Simulation summary

When SrCuZn11 in C2/m is calculated with DFT (r2SCAN), the unscreened Drude plasma frequency ħω_p is 5.95 eV, the minimum unscreened plasma energy over polarizations is 5.29 eV, the lowest volume plasmon energy E_p is 11.77 eV, the plasmonic figure of merit −ε′/ε″ at 633 nm is 0.68, the solar energy absorption of an opaque layer is 24 % and the visible light transmittance of a 10 nm film is 15 %.
We ran DFT (r2SCAN) on Sc3Ga5 in Cmcm and found that its unscreened Drude plasma frequency ħω_p is 3.55 eV, its minimum unscreened plasma energy over polarizations is 3.01 eV, its lowest volume plasmon energy E_p is 14.40 eV, its plasmonic figure of merit −ε′/ε″ at 633 nm is 0.06, its solar energy absorption of an opaque layer is 40 % and its visible light transmittance of a 10 nm film is 24 %.